{"compound": "TaNb2In", "space_group": "Cmmm", "method": "DFT-r2SCAN", "K_0 [GPa]": 157}